Simulation summary

With MGGAC, we obtain for a slab cut parallel to the (110) plane of PbZrF$_6$ (lead hexafluorozirconate) (around 9 angstroms thick, outermost fluorine swapped out for bromine) an electron affinity of 3.6 eV.
Calculations on Co replacing Mn in RbMnI$_3$ (P6$_3$/mmc, hexagonal) (1-in-6 replacement) with DFT (PBEsol) yield a substitution energy of 1.4 eV.
With DFT-LDA, we obtain for a slab cut parallel to the (110) plane of TiW$_2$Mn (around 9 Å in thickness) a work function of 5.0 eV.
Calculations on Hf replacing Cu in SrCuO$_2$ (Cmcm, orthorhombic) (1-in-8 replacement) with r2SCAN+D3(BJ) yield a density of states within about 0.4 eV of the Fermi level of 0.287 states/eV per atom.
With SG4, we obtain for Mg replacing In (site 2 of 2) in ordered In$_{0.25}$Ga$_{0.75}$As$_{0.125}$Sb$_{0.875}$ (P1, triclinic) (1-in-6 replacement) (remark: doubtful: it includes the strain energy of another functional's geometry) a substitution energy of -0.1 eV.
With DFT-LDA, we obtain for NbF4 (I4/mmm) a calculated band gap of 0.0 eV.
With r2SCAN+rVV10, we obtain for the (110) surface of FeRh$_5$Ga$_4$ (P4/mmm, tetragonal) (8.4 Å thick film) a net magnetic moment of 0.4 μB/atom.
With HSEsol, we obtain for a sheet of Bi2O2BrI (P4mm) (2 layers) a calculated smallest direct gap of 2.729 eV and a hole mass (harmonic mean over directions) of 0.438 m_e.
With PET-MAD-S 1.6 (machine-learned potential), we obtain for the (101) surface of Sr2Ag2In (P4/mbm) (9.4 Å film) a surface energy of 0.7 J/m2.
With LAK, we obtain for a neutral missing Ir atom in IrRh$_2$Al$_3$ (P4/mmm, tetragonal) (24-atom supercell) a density of states within about 0.4 eV of the Fermi level of 0.273 states/eV per atom.
With DFT (PBEsol), we obtain for a neutral missing Sb atom (next to 4 In) in ordered In$_{0.875}$Ga$_{0.125}$As$_{0.75}$Sb$_{0.25}$ (Pm, monoclinic) (32-atom simulation cell, with respect to the elemental phases) a formation energy of 2.0 eV.
With r2SCAN meta-GGA, we obtain for MgZrO$_3$ (magnesium zirconate) (R3c, rhombohedral) a median energy of the optical transitions of 9.203 eV.
Calculations on Pb substituting for Mo (site 2 of 2) in Zn3Mo2O9 (P21/m) (1 in 4) with HSE06 hybrid DFT (remark: doubtful) yield a calculated widest gap near the Fermi level of 1.070 eV.
Calculations on the (001) surface of SrN (C2/m) (19.9 Å film) with DFT (PBEsol) yield a surface energy of 0.6 J/m2.
With DFT (PBEsol), we obtain for the (010) surface of Ag$_2$TlAsS$_4$ (I222, orthorhombic) (6.8 Å thick film) an ionization energy of 5.3 eV.
Calculations on Mn substituting for Ta (8-fold site) in Ta3Ru4Al (R-3m) (1 in 12) with r2SCAN+rVV10 yield a density of states within about 0.4 eV of the Fermi level of 0.602 states/eV per atom and a largest spin moment on one atom of 4.051 μB.
With B1WC, we obtain for Al$_5$GaN$_5$P (R3, rhombohedral) an onset of strong absorption (10 per μm) of 4.736 eV, a reflectance at 589 nm of 15.78 %, a refractive index at 589 nm of 2.318, an extinction coefficient at 589 nm of 0.000, a refractive index at 193 nm of 2.817 and an extinction coefficient at 193 nm of 0.863.
Calculations on the (11$\bar{2}$0) surface of Pb$_2$SnSTe$_2$ (P$\bar{3}$m1, trigonal) (4.4 Å thick film) with HSEsol yield a calculated smallest direct gap of 1.714 eV.
Experimentally, SiO2 (amorphous) has an ionisation energy of 9.4 eV. With DFT (PBEsol), we obtain for the (0001) surface of alpha-quartz SiO2 (P3221) (9.1 Å film) an ionization energy of 8.4 eV.
With DFT (PBEsol), we obtain for the (010) surface of Cs2AgVS4 (Fddd) (17.4 Å film) an ionization energy of 4.5 eV.
Calculations on ordered WS$_{1.5}$Se$_{0.5}$ (P2/m, monoclinic) with MACE-MPA-0+D3(BJ) (machine-learned potential) yield a formation energy of -0.9 eV/atom.
Calculations on Hf replacing Ta (site 2 of 4) in Ta$_2$NbCN$_2$ (Cm, monoclinic) (1-in-12 replacement) with r2SCAN meta-GGA (remark: doubtful) yield a substitution energy of 0.2 eV.
Calculations on the (11$\bar{2}$0) surface of GePbC (P$\bar{3}$m1, trigonal) (3.9 Å thick film) with r2SCAN meta-GGA (remark: doubtful: the gap is so narrow that the bands may be crossed or inverted) yield a calculated smallest direct gap of 0.096 eV.
With DFT (PBEsol), we obtain for a neutral O vacancy in Ag3O (P-31m) (24-atom cell) a density of states within about 0.4 eV of the Fermi level of 0.159 states/eV per atom.
With HSE06 hybrid DFT, we obtain for the (110) surface of BNbO4 (F-43m) (13.4 Å film) a calculated band gap of 3.0 eV.
With DFT (PBEsol), we obtain for Al replacing Si in B20 nickel monosilicide (P2$_1$3, cubic) (1-in-16 replacement) (remark: doubtful: the average over energy may be far from the value at the Fermi level itself, and can even change the other way) a density of states within about 0.4 eV of the Fermi level of 0.337 states/eV per atom.
Calculations on Nb3S4 (P63/m) with AM05 yield a density of states within about 0.4 eV of the Fermi level of 0.442 states/eV per atom.
With N12, we obtain for P replacing Se (site 2 of 2) in ScInSe$_2$ (R3m, rhombohedral) (1-in-14 replacement) a substitution energy of 1.4 eV.
Calculations on BaSrSnTe$_3$ (C2, monoclinic) with DFT (PBEsol) yield a mean electron effective mass of 0.21 m_e.
Calculations on the (110) surface of Rb$_4$HfTe$_4$ (I$\bar{4}$2m, tetragonal) (10.5 Å thick film) with r2SCAN meta-GGA yield an electron affinity of 1.6 eV.
With r2SCAN+D3(BJ), we obtain for ordered W$_{0.5}$Mo$_{0.5}$S$_2$ (Pc, monoclinic) a formation energy of -1.0 eV/atom.
Calculations on PdGa$_4$Al (I4/mcm, tetragonal) with rVV10 yield a density of states within about 0.4 eV of the Fermi level of 0.286 states/eV per atom, a shear modulus (Hill average) of 36.27 GPa, a Young's modulus (Hill average) of 92.60 GPa, an elastic constant C11 of 115.1 GPa, an elastic constant C12 of 32.20 GPa and an elastic constant C13 of 44.83 GPa.